DFT results

Crystal & Symmetry & Theory & Average volume per atom [Å³ per atom] \\
\hline
RbBe2InF8 & #12 & r2SCAN & 15.1 \\